DFT results

1. self-trapped holes (a peroxide at charge +2) in amorphous InGaZnO4 (cooled at 270 K/ps), on atoms within a few Å of an O site at the top of the valence band, originally bonded to Ga at 1.82 Å, Zn at 1.86 Å, In at 2.24 Å: HSE06 (remark: a learned potential made the glass; not checked against measurements, and a related check on crystals missed; one site in one model) E_CBM - E(+2/0) 1.90 eV, E(+2/0) - E_VBM 0.70 eV
2. alpha-quartz silica (P3₂21), mercury atom occupying a silicon lattice site, spin state with total moment 1 μB for defect charge +1 and 0 μB for defect charge 0: HSE06 (remark: it has rearranged away from the named sites; the same atoms are lower as another defect; such values missed their lab check) reorganization energy in charge state +1, from the optimized geometry of charge state 0 0.83 eV, Huang-Rhys parameter for charge state +1, from the relaxed geometry of charge state 0 21, ħω_eff, charge state q = +1, along the +1/0 configuration coordinate 27 meV, reorganization energy in charge state 0, from the optimized geometry of charge state +1 1.06 eV, Huang-Rhys parameter for charge state 0, from the relaxed geometry of charge state +1 25, ħω_eff, charge state q = 0, along the +1/0 configuration coordinate 33 meV